Simulation summary

| compound | symmetry | system | theory | calculated band gap [eV] |
|---|---|---|---|---|
| Br$_{6}$PRb | C2/m | +3% (001) biaxial strain | HSE06 | 1.59 |
| HgNi | Pm$\bar{3}$m | -1.5% (001) biaxial strain | r2SCAN | 0.00 |